Relaxed structures from a DFT study of an ordered monolayer of the amine C4H11N (R-NH2 → RNH2*, R = butyl) on bare Pd(111)

They can include metastable forms, forms that only their symmetry keeps from distorting, and reference structures, such as a clean host or a free molecule. Many lattices were held, and may come from another functional. Learned potentials proposed many of the starting structures, and made any amorphous part.

A slab (4 C, 11 H, 1 N and 12 Pd atoms), relaxed in rev-vdW-DF2 with the first 6 atoms held:
28
Lattice="-4.1264 2.3824 0 0 -4.7647 0 0 0 36" pbc="T T F"
Pd -2.751 -3.176 1
Pd 0 -3.176 1
Pd -1.375 -0.794 1
Pd -1.375 -3.97 3.246
Pd -2.751 -1.588 3.246
Pd 0 -1.588 3.246
Pd -1.384 -2.379 5.516
Pd -2.75 -0.014 5.503
Pd -0.016 -0.015 5.501
Pd -0.01 -3.206 7.758
Pd -1.4 -0.83 7.841
Pd -2.771 1.555 7.764
N -1.255 -0.634 10.024
H -0.412 -0.043 10.049
H -0.356 -2.483 10.304
H -2.059 -0.064 10.306
H -2.055 -2.407 10.779
C -1.099 -1.851 10.834
C -0.678 -1.602 12.28
H -3.87 1.376 12.287
H -3.825 -1.124 12.526
H -1.438 -0.987 12.798
H -1.387 -3.492 13.038
C -0.455 -2.897 13.056
C -0.018 -2.673 14.502
H -3.205 0.287 14.548
H -3.978 -1.244 15.028
H -0.78 -2.108 15.064

A slab (4 C, 11 H, 1 N and 12 Pd atoms), relaxed in rev-vdW-DF2 with the first 6 atoms held:
28
Lattice="-4.1264 2.3824 0 0 -4.7647 0 0 0 36" pbc="T T F"
Pd -2.751 -3.176 1
Pd 0 -3.176 1
Pd -1.375 -0.794 1
Pd -1.375 -3.97 3.246
Pd -2.751 -1.588 3.246
Pd 0 -1.588 3.246
Pd -0.01 -4.754 5.501
Pd -1.375 -2.387 5.515
Pd -2.769 -0.002 5.502
Pd -0.037 -3.161 7.833
Pd -1.401 -0.779 7.761
Pd -2.784 1.597 7.763
N -3.941 -0.884 10.011
H -2.994 -0.497 10.108
H -3.894 -1.899 10.162
H -1.792 -3.012 10.601
H -0.819 -1.541 10.588
C -0.802 -2.609 10.881
H -2.512 -0.173 12.312
C -0.537 -2.769 12.379
H -0.526 -3.846 12.638
H -3.386 1.335 12.593
H -1.387 -2.33 12.936
C -3.369 0.261 12.859
C -3.149 0.101 14.362
H -3.104 -0.966 14.643
H -2.211 0.574 14.693
H -3.975 0.557 14.933

A slab (4 C, 11 H, 1 N and 12 Pd atoms), relaxed in rev-vdW-DF2 with the first 6 atoms held:
28
Lattice="-4.1264 2.3824 0 0 -4.7647 0 0 0 36" pbc="T T F"
Pd -2.751 -3.176 1
Pd 0 -3.176 1
Pd -1.375 -0.794 1
Pd -1.375 -3.97 3.246
Pd -2.751 -1.588 3.246
Pd 0 -1.588 3.246
Pd -1.387 -2.377 5.512
Pd -2.753 -0.014 5.505
Pd -0.018 -0.011 5.504
Pd -0.023 -3.197 7.763
Pd -1.401 -0.831 7.84
Pd -2.77 1.558 7.761
N -1.208 -0.583 10.004
H -1.074 0.439 10.021
H -0.3 -1.023 10.196
H -3.214 -0.606 10.557
H -2.344 -2.117 10.849
C -2.258 -1.018 10.935
C -1.998 -0.586 12.377
H -1.905 0.517 12.407
H -1.019 -0.983 12.707
H -4.058 -0.632 13.029
H -3.174 -2.129 13.334
C -3.08 -1.028 13.362
C -2.795 -0.572 14.793
H -2.737 0.528 14.856
H -1.831 -0.972 15.15
H -3.577 -0.908 15.491

A slab (8 C, 22 H, 2 N and 28 Pd atoms), relaxed in rev-vdW-DF2 with the first 14 atoms held:
60
Lattice="-9.6282 2.3824 0 0 -4.7647 0 0 0 36" pbc="T T F"
Pd -5.502 -3.176 1
Pd -2.751 -3.176 1
Pd 0 -3.176 1
Pd -6.877 -0.794 1
Pd -4.126 -0.794 1
Pd -1.375 -0.794 1
Pd -8.253 1.589 1
Pd -1.375 -3.97 3.246
Pd -8.253 -1.588 3.246
Pd -5.502 -1.588 3.246
Pd -2.751 -1.588 3.246
Pd 0 -1.588 3.246
Pd -6.877 0.795 3.246
Pd -4.126 0.795 3.246
Pd -9.617 -2.366 5.52
Pd -6.857 -2.396 5.511
Pd -4.13 -2.393 5.507
Pd -1.366 -2.383 5.499
Pd -8.256 -0.006 5.507
Pd -5.498 0.001 5.506
Pd -2.746 -0.005 5.484
Pd -5.482 -3.167 7.845
Pd -2.742 -3.183 7.762
Pd -9.626 -0.805 7.839
Pd -6.875 -0.801 7.757
Pd -4.092 -0.8 7.758
Pd -1.384 -0.795 7.755
Pd -8.238 1.582 7.765
N -0.142 -2.876 9.984
H -6.405 0.668 9.989
N -5.525 1.203 9.995
H -1.13 -2.622 10.118
H -9.207 0.362 10.071
H -4.754 0.533 10.11
H -3.734 -1.472 10.391
H -8.361 -1.925 10.533
H -6.166 -1.701 10.681
H -0.423 -0.003 10.789
C -9.334 -1.556 10.906
C -5.511 -2.517 11.033
C -4.112 -1.987 11.303
H -3.426 -2.84 11.475
H -2.28 0.007 11.941
H -5.94 -2.912 11.979
H -8.287 0.81 12.001
H -7.156 -0.516 12.287
C -9.23 -1.11 12.367
H -4.774 -0.219 12.369
C -4.078 -1.064 12.523
C -8.119 -0.09 12.622
H -0.572 -3.074 12.695
C -2.68 -0.527 12.817
H -9.054 -2 12.999
H -1.98 -1.348 13.049
H -4.462 -1.611 13.406
H -2.676 0.168 13.672
C -8.012 0.319 14.09
H -7.221 1.071 14.247
H -8.96 0.748 14.455
H -7.777 -0.55 14.725

A slab (8 C, 22 H, 2 N and 28 Pd atoms), relaxed in rev-vdW-DF2 with the first 14 atoms held:
60
Lattice="-6.8773 2.3824 0 1.3755 -7.1471 0 0 0 36" pbc="T T F"
Pd -1.375 -5.558 1
Pd -5.502 -3.176 1
Pd -2.751 -3.176 1
Pd 0 -3.176 1
Pd -4.126 -0.794 1
Pd -1.375 -0.794 1
Pd -5.502 1.589 1
Pd 0 -6.353 3.246
Pd -4.126 -3.97 3.246
Pd -1.375 -3.97 3.246
Pd -5.502 -1.588 3.246
Pd -2.751 -1.588 3.246
Pd 0 -1.588 3.246
Pd -4.126 0.795 3.246
Pd 1.375 -7.146 5.515
Pd -2.746 -4.754 5.49
Pd 0.009 -4.743 5.504
Pd -4.106 -2.38 5.485
Pd -5.503 0.003 5.513
Pd -2.731 0.011 5.492
Pd -1.355 -2.365 5.563
Pd -5.461 -3.158 7.744
Pd -4.095 -0.779 7.729
Pd -1.371 -5.536 7.76
Pd -2.743 -3.173 7.802
Pd -5.461 1.617 7.773
Pd 0.038 -3.167 7.863
Pd -1.356 -0.765 7.855
N 0.071 -3.474 10.043
N -1.629 -0.485 10.014
H -2.335 0.267 9.996
H -0.291 -4.437 10.086
H -4.845 -1.723 10.336
H -5.6 -3.905 10.445
H -0.652 -2.866 10.441
H -2.104 -1.331 10.351
H -5.078 0.019 10.44
H -6.506 1.567 10.554
C -5.519 -0.947 10.749
C -0.445 -0.122 10.817
C -5.607 -1.033 12.271
C -0.684 -0.107 12.325
H -3.536 -1.574 12.543
H -3.834 0.163 12.539
H -0.077 -6.498 12.578
H -6.009 -2.016 12.577
H -1.107 -1.082 12.642
H -6.323 -0.278 12.647
H -4.49 -3.622 12.819
C -4.236 -0.799 12.91
H -5.518 1.802 12.85
C -4.909 -4.597 13.122
C -4.25 -0.796 14.437
C -5.15 -4.621 14.631
H -4.623 -1.753 14.835
H -3.241 -0.633 14.847
H -4.902 0.002 14.826
H 0.98 -6.249 14.925
H -0.031 -0.839 14.953
H -4.227 -4.419 15.196

A slab (8 C, 22 H, 2 N and 28 Pd atoms), relaxed in rev-vdW-DF2 with the first 14 atoms held:
60
Lattice="-9.6282 2.3824 0 0 -4.7647 0 0 0 36" pbc="T T F"
Pd -5.502 -3.176 1
Pd -2.751 -3.176 1
Pd 0 -3.176 1
Pd -6.877 -0.794 1
Pd -4.126 -0.794 1
Pd -1.375 -0.794 1
Pd -8.253 1.589 1
Pd -1.375 -3.97 3.246
Pd -8.253 -1.588 3.246
Pd -5.502 -1.588 3.246
Pd -2.751 -1.588 3.246
Pd 0 -1.588 3.246
Pd -6.877 0.795 3.246
Pd -4.126 0.795 3.246
Pd -6.877 -2.373 5.523
Pd -4.121 -2.392 5.49
Pd -1.373 -2.387 5.496
Pd -8.239 -0.011 5.519
Pd -5.506 -0.012 5.508
Pd -2.745 -0.005 5.496
Pd -9.627 2.371 5.496
Pd -5.484 -3.2 7.742
Pd -2.748 -3.194 7.783
Pd -0.018 -3.195 7.759
Pd -4.102 -0.807 7.761
Pd -1.373 -0.813 7.79
Pd -8.268 1.57 7.767
Pd -6.873 -0.823 7.877
H -4.373 -2.842 9.987
N -6.772 -0.653 9.995
H -6.367 0.287 10.101
H -8.785 -0.096 10.255
H -6.075 -1.347 10.356
H -3.532 -0.697 10.601
H -8.406 -1.771 10.692
C -8.035 -0.734 10.762
N -4.603 -2.47 10.929
H -2.536 -1.978 11.296
C -3.548 -1.524 11.34
H -4.612 -3.272 11.57
C -7.861 -0.297 12.216
H -7.384 0.705 12.236
H -0.254 -1.964 12.384
H -2.611 -3.964 12.574
H -7.166 -0.984 12.735
C -3.811 -0.995 12.746
H -4.79 -0.476 12.773
H -0.034 -3.619 12.958
C -9.196 -0.234 12.957
H -1.74 -0.598 13.19
C -2.706 -0.068 13.252
H -3.91 -1.851 13.443
C -9.059 0.279 14.389
H -8.589 1.277 14.408
C -2.934 0.404 14.687
H -3.883 0.957 14.783
H -0.409 -2.019 14.889
H -2.125 -3.698 15.031
H -8.432 -0.396 14.995
H -2.982 -0.453 15.38

A slab (4 C, 11 H, 1 N and 16 Pd atoms), relaxed in rev-vdW-DF2 with the first 8 atoms held:
32
Lattice="-5.5019 0 0 0 -4.7647 0 0 0 36" pbc="T T F"
Pd -2.751 -3.176 1
Pd 0 -3.176 1
Pd -4.126 -0.794 1
Pd -1.375 -0.794 1
Pd -4.126 -3.97 3.246
Pd -1.375 -3.97 3.246
Pd -2.751 -1.588 3.246
Pd 0 -1.588 3.246
Pd -4.124 -2.41 5.482
Pd -1.37 -2.391 5.524
Pd -2.744 -0.028 5.502
Pd -0.005 -0.027 5.51
Pd -2.757 -3.22 7.749
Pd -5.472 -3.227 7.764
Pd -4.116 -0.843 7.76
Pd -1.356 -0.856 7.851
H -2.473 -0.044 9.942
N -1.559 -0.517 9.983
H -0.846 -4.568 10.174
H -5.29 -2.636 10.317
H -2.229 -2.376 10.652
C -1.546 -1.582 11.003
C -0.147 -2.13 11.243
H -4.949 -1.288 11.404
H -3.787 -4.103 11.809
H -1.953 -1.189 11.958
H -0.801 -3.905 12.306
C -0.093 -3.068 12.451
C -4.193 -3.618 12.714
H -3.498 -2.809 12.992
H -0.452 -2.531 13.349
H -4.192 -4.359 13.529

A slab (4 C, 11 H, 1 N and 16 Pd atoms), relaxed in rev-vdW-DF2 with the first 8 atoms held:
32
Lattice="2.7509 4.7647 0 -2.7509 4.7647 0 0 0 36" pbc="T T F"
Pd 0 1.589 1
Pd -1.375 3.971 1
Pd 1.376 3.971 1
Pd 0 6.354 1
Pd 0 3.177 3.246
Pd -1.375 5.559 3.246
Pd 1.376 5.559 3.246
Pd 0 7.942 3.246
Pd -1.37 2.376 5.501
Pd 1.378 2.391 5.519
Pd 0.005 4.758 5.509
Pd -0.003 9.52 5.515
Pd 0.01 1.567 7.778
Pd -1.366 3.952 7.776
Pd 0.012 6.335 7.761
Pd 1.397 3.937 7.853
N 1.157 4.213 9.997
H 0.227 4.654 9.956
H 1.836 4.945 10.233
H 0.695 2.235 10.488
H 0.427 7.202 10.503
C 1.183 3.103 10.97
C -0.154 7.508 11.398
H 0.346 8.411 11.806
H 0.59 3.377 11.866
H -0.589 5.487 12.033
H 1.942 5.828 12.256
C -0.156 6.411 12.465
C 1.228 6.119 13.043
H -0.837 6.704 13.286
H -1.11 2.247 13.542
H 1.196 5.306 13.785

A slab (4 C, 11 H, 1 N and 16 Pd atoms), relaxed in rev-vdW-DF2 with the first 8 atoms held:
32
Lattice="-5.5019 0 0 0 -4.7647 0 0 0 36" pbc="T T F"
Pd -2.751 -3.176 1
Pd 0 -3.176 1
Pd -4.126 -0.794 1
Pd -1.375 -0.794 1
Pd -4.126 -3.97 3.246
Pd -1.375 -3.97 3.246
Pd -2.751 -1.588 3.246
Pd 0 -1.588 3.246
Pd -4.136 -2.4 5.5
Pd -1.368 -2.401 5.514
Pd -2.755 -0.022 5.483
Pd -0.008 -0.003 5.521
Pd -2.769 -3.202 7.745
Pd -0.032 -3.204 7.849
Pd -4.13 -0.816 7.76
Pd -1.411 -0.815 7.77
H -4.384 -2.441 9.924
N -5.19 -3.081 9.981
H -4.83 -4.007 10.242
H -1.284 -1.799 10.421
H -2.149 -4.137 10.527
C -0.706 -2.59 10.933
C -1.633 -3.699 11.406
H -0.208 -2.134 11.814
H -1.03 -4.509 11.861
H -3.262 -2.397 11.973
H -4.072 -0.056 12.203
C -2.641 -3.186 12.435
C -3.533 -4.288 13.005
H -2.097 -2.693 13.264
H -2.933 -0.273 13.546
H -4.284 -3.888 13.705
